Compound, Symmetry, System, Method, Result
(001)-oriented CaNiZnSi2 surface, "I-4m2, no. 119", "outermost layer a half-occupied layer of Ca, subsurface Si", r2SCAN, averaged surface energy E_surf 1.55 J m-2; mean direction-averaged surface stress (tensile positive) 0.6 N/m
(110)-oriented ordered Mg0.5Cd0.5GeAs2 surface, "I-4, no. 82", "outermost layer As, subsurface CdGe and, on the other side, outermost layer As, subsurface MgGe", r²SCAN+rVV10, averaged surface energy E_surf 0.75 J m-2; mean direction-averaged surface stress (tensile positive) 0.8 N/m
SrAg2Si2, I4/mmm, "(001) surface, ending in 2 Ag over Si and, on the other side, ending in Si over Sr", r2SCAN, averaged surface energy E_surf 1.18 J m-2; mean direction-averaged surface stress (tensile positive) -0.7 N/m
Ti8S3, C2/m, "(100) surface, ending in S over Ti, Ti and S and, on the other side, ending in Ti over S (out of TiS), Ti and Ti", r2SCAN, averaged surface energy E_surf 1.71 J m-2; mean direction-averaged surface stress (tensile positive) 0.9 N/m
Y2Pt, Pnma, "(100) surface, ending in Y over Pt and, on the other side, ending in Y over Y", r2SCAN, averaged surface energy E_surf 1.23 J m-2; mean direction-averaged surface stress (tensile positive) 2.0 N/m
CuTe2, Pa-3, "(210) surface, ending in 2 Te over Cu and, on the other side, ending in Cu over 2 Te", r2SCAN, averaged surface energy E_surf 0.35 J m-2; mean direction-averaged surface stress (tensile positive) 0.7 N/m
(210)-oriented Sr3NF3 surface, "Pm-3m, no. 221", "outermost layer F (out of SrF2), subsurface SrF (out of Sr2NF) and SrF2 and, on the other side, outermost layer SrN (out of Sr2NF), subsurface SrF (out of SrF2) and Sr2NF", r2SCAN, averaged surface energy E_surf 0.67 J m-2; energy separation of unfilled surface states below the conduction-band bottom 0.82 eV; mean direction-averaged surface stress (tensile positive) 0.8 N/m
(10-11)-oriented Ba6SrZr(BO3)6 surface, "R-3, no. 148", "outermost layer Ba, subsurface 2 O and, on the other side, outermost layer BO, subsurface SrO2", r2SCAN, averaged surface energy E_surf 0.83 J m-2; offset of occupied surface levels above the VB edge 0.60 eV; mean direction-averaged surface stress (tensile positive) -0.1 N/m
(001)-oriented FeTi4S8 surface, "C2/m, no. 12", "outermost layer 2 S, subsurface FeTi2 and, on the other side, outermost layer 2 S, subsurface 2 Ti", r2SCAN, averaged surface energy E_surf 0.60 J m-2; mean direction-averaged surface stress (tensile positive) 0.6 N/m
(101)-oriented Mn5GeB2 surface, "I4/mcm, no. 140", "outermost layer Mn, subsurface Ge and, on the other side, outermost layer B, subsurface Mn and Mn", r2SCAN, averaged surface energy E_surf 2.11 J m-2; mean direction-averaged surface stress (tensile positive) 1.1 N/m
(101)-oriented stannite silver zinc tin sulfide surface, -, "outermost layer Ag, subsurface S and, on the other side, outermost layer S, subsurface Sn", r2SCAN, averaged surface energy E_surf 0.57 J m-2; mean direction-averaged surface stress (tensile positive) 0.4 N/m
(101)-oriented AgCuIn2Te4 surface, "I-4, no. 82", "outermost layer Ag, subsurface Te and, on the other side, outermost layer Te, subsurface In, Te and In", r²SCAN+rVV10, averaged surface energy E_surf 0.46 J m-2; mean direction-averaged surface stress (tensile positive) 0.2 N/m
(101)-oriented ordered CuIn0.5Al0.5Te2 surface, "I-4, no. 82", "outermost layer Te, subsurface In and, on the other side, outermost layer Cu, subsurface Te", r²SCAN+rVV10, averaged surface energy E_surf 0.53 J m-2; mean direction-averaged surface stress (tensile positive) 0.2 N/m
(111)-oriented Ni7Pt surface, "Fm-3m, no. 225", "outermost layer Ni3Pt, subsurface 4 Ni and, on the other side, outermost layer 4 Ni, subsurface Ni3Pt", r2SCAN, averaged surface energy E_surf 1.99 J m-2; mean direction-averaged surface stress (tensile positive) 2.3 N/m
AlAsO4, I-4, "(112) surface, ending in half a plane of O over 2 O and AlAs and, on the other side, ending in half a plane of O over AlAs", r2SCAN, averaged surface energy E_surf 1.21 J m-2; offset of occupied surface levels above the VB edge 2.04 eV; mean direction-averaged surface stress (tensile positive) -0.2 N/m
Ca4MgRh, C2/c, "(001) surface, ending in Mg (out of MgRh) over Ca and, on the other side, ending in Rh (out of MgRh) over Ca", r2SCAN, averaged surface energy E_surf 0.70 J m-2; mean direction-averaged surface stress (tensile positive) 0.3 N/m
CoW2Cl10, Cc, "(001) surface, ending in 5 Cl over CoW2", r²SCAN+U+rVV10, averaged surface energy E_surf 0.11 J m-2; cleavage energy E_cl 13.4 meV/Å²; mean direction-averaged surface stress (tensile positive) 0.0 N/m
(001)-oriented TiNb5C4 surface, "C2/m, no. 12", "outermost layer Nb, subsurface Nb and C and, on the other side, outermost layer Nb, subsurface C and Nb", r2SCAN, averaged surface energy E_surf 2.89 J m-2; mean direction-averaged surface stress (tensile positive) 1.3 N/m
(001)-oriented Ca2ScRh4As3 surface, "P-4m2, no. 115", "outermost layer As, subsurface 2 Rh and, on the other side, outermost layer Ca, subsurface Rh", r2SCAN, averaged surface energy E_surf 1.27 J m-2; mean direction-averaged surface stress (tensile positive) 0.7 N/m
Ag3VSe3S, R3m, "(02-21) surface, ending in 3 Ag over Se and, on the other side, ending in V over S", r²SCAN+rVV10, averaged surface energy E_surf 0.50 J m-2; mean direction-averaged surface stress (tensile positive) 0.2 N/m
(001)-oriented Ba2Ge2Te5 surface, "Pna2_1, no. 33", "outermost layer a half-occupied layer of Te, subsurface Te and Ge", r²SCAN+rVV10, averaged surface energy E_surf 0.60 J m-2; mean direction-averaged surface stress (tensile positive) 0.4 N/m
(0001)-oriented Gd6FeBi2 surface, "P-62m, no. 189", "outermost layer Gd3Fe, subsurface Gd3Bi2 and, on the other side, outermost layer Gd3Bi2, subsurface Gd3Fe", r²SCAN+rVV10, averaged surface energy E_surf 1.20 J m-2; mean direction-averaged surface stress (tensile positive) 1.1 N/m
(001)-oriented Bi3NbO7 surface, "P-1, no. 2", "outermost layer a half-occupied layer of Bi, subsurface O and, on the other side, outermost layer a half-occupied layer of Bi, subsurface O, Bi and O", r2SCAN, averaged surface energy E_surf 0.56 J m-2; mean direction-averaged surface stress (tensile positive) -0.3 N/m
(110)-oriented Sc2Ni2In surface, "P4/mbm, no. 127", "outermost layer 2 In, subsurface Sc and, on the other side, outermost layer Sc, subsurface Ni", r2SCAN, averaged surface energy E_surf 1.62 J m-2; mean direction-averaged surface stress (tensile positive) 1.1 N/m
(100)-oriented BaAg3Al2 surface, "Cmcm, no. 63", "outermost layer BaAg, subsurface AgAl and, on the other side, outermost layer AgAl, subsurface AgAl", r2SCAN, averaged surface energy E_surf 0.89 J m-2; mean direction-averaged surface stress (tensile positive) 0.4 N/m
La3ZrSb5, P63/mcm, "(0001) surface, ending in ZrSb (out of ZrSb2) over La3Sb3 and, on the other side, ending in Sb (out of ZrSb2) over La3Sb3", r²SCAN+rVV10, averaged surface energy E_surf 1.09 J m-2; mean direction-averaged surface stress (tensile positive) 0.2 N/m
(100)-oriented Fe7Co surface, "P4/mmm, no. 123", "outermost layer 4 Fe, subsurface Fe3Co and, on the other side, outermost layer Fe3Co, subsurface 4 Fe", r2SCAN, averaged surface energy E_surf 2.57 J m-2; mean direction-averaged surface stress (tensile positive) 1.8 N/m
(101)-oriented Fe3Co surface, "I4/mmm, no. 139", "outermost layer a half-occupied layer of Fe, subsurface Fe, Fe, Fe and Co and, on the other side, outermost layer a half-occupied layer of Fe, subsurface Fe and Co", r2SCAN, averaged surface energy E_surf 2.83 J m-2; mean direction-averaged surface stress (tensile positive) 1.7 N/m
(11-1)-oriented SrHfGe2O7 surface, "C2, no. 5", "outermost layer O, subsurface O, Ge (out of GeO) and Sr and, on the other side, outermost layer O (out of GeO), subsurface GeO", r2SCAN, averaged surface energy E_surf 1.40 J m-2; mean direction-averaged surface stress (tensile positive) 3.0 N/m
(0001)-oriented Sb4Te3 surface, "R-3m, no. 166", "outermost layer Te, subsurface Sb and, on the other side, outermost layer Sb, subsurface Sb", r²SCAN+rVV10, averaged surface energy E_surf 0.20 J m-2; mean direction-averaged surface stress (tensile positive) 0.7 N/m
(111)-oriented Ag2HgSnTe2S2 surface, "Fmm2, no. 42", "outermost layer a half-occupied layer of Te, subsurface Hg and, on the other side, outermost layer a half-occupied layer of Te, subsurface Ag", r²SCAN+rVV10, averaged surface energy E_surf 0.46 J m-2; mean direction-averaged surface stress (tensile positive) 0.1 N/m
(001)-oriented BaSrLaBiO6 surface, "P-1, no. 2", "outermost layer O, subsurface O and LaBi and, on the other side, outermost layer O, subsurface BaSr, O and 2 O", r2SCAN, averaged surface energy E_surf 0.91 J m-2; offset of occupied surface levels above the VB edge 0.35 eV; energy separation of unfilled surface states below the conduction-band bottom 0.86 eV; mean direction-averaged surface stress (tensile positive) 0.5 N/m